interstitial O defect near the a-Al$_2$O$_3$/β-Ga$_2$O$_3$ interface with (-201) orientation, 0.7 Å into the β-Ga2O3 from interface 1, bonded to 1 Al + 1 Ga + 1 O at charge +1, bonded to 3 Al at charge -2 by hybrid DFT (HSE06) (remark: one site in one model; the defect moves or rebonds away from this site; its depth differs with its charge; this method missed its lab check) => Fermi contact coupling of 17O at the atom carrying the most spin, charge state -1 -50.8 MHz
interstitial-type Cl defect near the boundary of non-crystalline HfO$_2$ on non-crystalline InGaZn$_4$O$_7$, 3.2 Å into the amorphous InGaZn4O7 from interface 2, bonded to 3 Hf + 1 In + 1 Zn at charge +3, bonded to 2 Zn at charge -1 by hybrid DFT (HSE06) (remark: one site in one model; its depth differs with its charge; this method missed its lab check) => Fermi contact coupling of 17O at the atom carrying the most spin, charge state +2 -47.2 MHz
interstitial-type O defect near the boundary of non-crystalline Al$_2$O$_3$ on non-crystalline SiO$_2$, 2.0 Å into the amorphous Al2O3 from interface 1, bonded to 1 Al + 1 O at charge +1, bonded to 3 Al at charge -2 by hybrid DFT (HSE06) (remark: one site in one model; its depth differs with its charge; this method missed its lab check) => Fermi contact coupling of 17O at the atom carrying the most spin, charge state -1 -54.0 MHz
interstitial-type H defect near the boundary of non-crystalline Y$_2$O$_3$ on non-crystalline SiO$_2$, 3.8 Å into the amorphous Y2O3 from interface 1, bonded to 1 O at charge +2, bonded to 3 Y at charge -1 by hybrid DFT (HSE06) (remark: one site in one model; a charge may be bound only by the small cell; its depth differs with its charge; this method missed its lab check) => Fermi contact coupling of 17O at the atom carrying the most spin, charge state +2 -57.1 MHz
interstitial-type O defect near the boundary of non-crystalline Al$_2$O$_3$ on non-crystalline In$_3$GaZn$_2$O$_8$, 1.3 Å into the amorphous Al2O3 from interface 1, bonded to 2 O at charge +2, bonded to 3 Al at charge -2 by hybrid DFT (HSE06) (remark: one site in one model; the defect moves or rebonds away from this site; its depth differs with its charge; this method missed its lab check) => Fermi contact coupling of 17O at the atom carrying the most spin, charge state -1 -35.7 MHz
C on Si's site near the interface of SiO2 on 4H-SiC(1-100), 5.8 Å into the amorphous SiO2 from interface 1, at a site bonded to 4 O by hybrid DFT (HSE06) (remark: one site in one model; its depth differs with its charge; this method missed its lab check) => Fermi contact coupling of 17O at the atom carrying the most spin, charge state +1 -37.2 MHz